Formula & Space group & Method & Net moment [μB per atom] \\
\hline
Na$_{3}$Ag$_{3}$CuF$_{8}$ & C2/m & r²SCAN+U & 0.07 \\
ZrCo3Ge2 & C2/m & r²SCAN & 0.00 \\
ZrV$_{4}$Mn$_{5}$ & P4/mmm & r²SCAN & 0.38 \\
FeTa$_{2}$S$_{6}$ & C2/m & r²SCAN+rVV10 & 0.00 \\
Ni$_{6}$ZnSn & P$\bar{6}$m2 & r²SCAN & 0.00 \\
C$_{4}$H$_{12}$N$_{2}$NiO$_{6}$S$_{2}$ & P2$_{1}$/c & r²SCAN+rVV10 & 0.07 \\
AgMnCr$_{4}$S$_{8}$ & F$\bar{4}$3m & r²SCAN & 1.14 \\
TiNb$_{4}$V & P$\bar{1}$ & r²SCAN & 0.00 \\
Li2MnNpCl8 & P2/m & r²SCAN+U+rVV10 & 0.00 \\
MnPt3Ge & P-1 & r²SCAN & 0.00 \\
NiAl2S4 & Imma & r²SCAN & 0.00 \\
Rb2Pu2TiSe6 & C2/m & r²SCAN+rVV10 & 0.91 \\
MgMn$_{2}$Pd$_{9}$ & P4/mmm & r²SCAN & 0.00 \\
CoRu$_{4}$Ir & Amm2 & r²SCAN & 0.00 \\
CsV$_{4}$Se$_{8}$O$_{24}$Cl & I4 & r²SCAN+U & 0.11 \\
HfNi$_{9}$Ga$_{2}$ & P4/mmm & r²SCAN & 0.14 \\
TaV$_{2}$Mn$_{3}$ & P4/mmm & r²SCAN & 0.00 \\
Ba$_{4}$Sr$_{3}$Mg & P4/mmm & r²SCAN & 0.03 \\
Hf$_{4}$TaZn$_{3}$ & P4/mmm & r²SCAN & 0.00 \\
Hg$_{4}$MnTe$_{5}$ & I$\bar{4}$ & r²SCAN+rVV10 & 0.00 \\
NaOsCl6 & P42/m & r²SCAN+rVV10 & 0.00 \\
Li$_{4}$Ce$_{3}$Sn$_{4}$ & Immm & r²SCAN & 0.00 \\
Y8Ni2Pd & C2/m & r²SCAN & 0.08 \\
Fe$_{4}$Ni$_{3}$Pt & Pmma & r²SCAN & 1.76 \\
Na$_{2}$UNp$_{2}$S$_{6}$ & C2/m & r²SCAN+rVV10 & 0.91 \\
C$_{12}$H$_{16}$Br$_{2}$CuN$_{4}$O$_{4}$ & P2$_{1}$/c & r²SCAN+rVV10 & 0.03 \\
Al2PuAmO6 & I-42m & r²SCAN+U & 1.10 \\
LaScZn$_{2}$ & Fm$\bar{3}$m & r²SCAN & 0.11 \\
Rb$_{2}$NaAgF$_{6}$ & Fm$\bar{3}$m & r²SCAN & 0.00 \\
AcNpN$_{2}$I & P2$_{1}$/m & r²SCAN+rVV10 & 0.00 \\
Li$_{3}$MnV(PO$_{4}$)$_{3}$ & P$\bar{1}$ & r²SCAN+U & 0.00 \\
Fe2Al3 & I4/mmm & r²SCAN & 0.00 \\